Computed values

- Al (space group Fm-3m), cleavage through a sheet of Os on Al sites in the (111) plane, 3.63 Os per nm² or 1 per 4 primitive cells of the plane, neutral cell, cut between atomic planes 2.30 Å apart, with Os in the crystal before cleaving: r²SCAN (remark: estimated from the stress that remains) expansion normal to the sheet -0.12 Å
- Cu (copper) (space group Fm3̄m, No. 225), (100) cleavage with Si replacing Cu atoms at the fracture plane, 3.92 Si per nm² or 1 per 4 primitive cells of the plane, neutral cell, cut between atomic planes 1.79 Å apart, with Si in the crystal before cleaving: r²SCAN (remark: estimated from the stress that remains) expansion normal to the sheet 0.01 Å